DFT results

ordered HgS0.75Te0.25 (space group P-4m2, tetragonal), on the lattice of Cd4S3Te; B1WC (remark: doubtful: the k-mesh, or the interpolation on it, may be too coarse); computed lowest direct band-gap energy E_dir 0.416 eV
LiLu2NbO6 (space group R3), on the lattice of LiSc2NbO6; HSE; computed lowest direct band-gap energy E_dir 5.559 eV
Zn3CdSe3Te (space group R3m, rhombohedral); HSE; computed lowest direct band-gap energy E_dir 1.749 eV
indium tin telluride In2SnTe (space group I-42d, tetragonal); PBE0 (remark: doubtful: the gap is so narrow that the bands may be crossed or inverted); computed lowest direct band-gap energy E_dir 0.112 eV
ScInN2 (space group R-3m), +2.4% biaxial strain in the (0001) plane, other dimensions held; HSE; computed lowest direct band-gap energy E_dir 3.111 eV
Ga5InP3As3 (space group P3m1, trigonal); TPSSh; computed lowest direct band-gap energy E_dir 0.962 eV
Cs2HgPo2 (space group C2/m), +0.5% uniaxial strain along [001]; EV93; computed lowest direct band-gap energy E_dir 1.488 eV
ZnCdSeTe (space group P3m1, trigonal), -4.5% biaxial strain in the (0001) plane; B3LYP; computed lowest direct band-gap energy E_dir 1.051 eV; strain energy 35.05 meV atom⁻¹; average in-plane normal stress (+ tensile, − compressive) -4.232 GPa
Hf2CN4 (space group P-3m1, trigonal), +2% uniaxial strain along [0001], other dimensions held; vdW-DF-cx; computed lowest direct band-gap energy E_dir 2.785 eV
calcium hafnium fluoride CaHfF6 (space group Fm-3m, cubic); vdW-DF-cx; computed lowest direct band-gap energy E_dir 7.499 eV
InAl4SbAs4 (space group R3m), -0.5% biaxial strain in the (11-20) plane; HSE; computed lowest direct band-gap energy E_dir 1.367 eV; strain energy 0.556 meV atom⁻¹; average in-plane normal stress (+ tensile, − compressive) -0.709 GPa
beryllium telluride (BeTe) (space group F-43m, cubic); HSE; computed lowest direct band-gap energy E_dir 4.505 eV [experiment: smallest direct gap 4.2 eV]